Simulation summary

titanium monoaluminide (space group P4/mmm), L1₀, uniaxial compressive stress along [001], all other stress components zero; DFT (r2SCAN) (remark: past the first instability in r2SCAN); true compressive stress at 12% compression: 9.73 GPa; true compressive stress at 14% compression: 9.36 GPa
PtAl2 (space group Fm-3m), fluorite-type structure, in compression along [111], other stresses relaxed; RPBE; true compressive stress at 0.8% compression: 0.97 GPa; true compressive stress at 2% compression: 2.34 GPa; true compressive stress at 4% compression: 4.86 GPa; true compressive stress at 6% compression: 7.63 GPa
WC (space group P-6m2), WC-type structure, in compression along [2-1-10], other stresses relaxed; RPBE (remark: the structure may change to another form before the highest stress; past the first instability in r2SCAN); true compressive stress at 21% compression: 205.2 GPa; true compressive stress at 21.5% compression: 203.9 GPa; true compressive stress at 22% compression: 203.6 GPa; true compressive stress at 24% compression: 212.3 GPa; true compressive stress at 26% compression: 232.0 GPa; true compressive stress at 28% compression: 270.1 GPa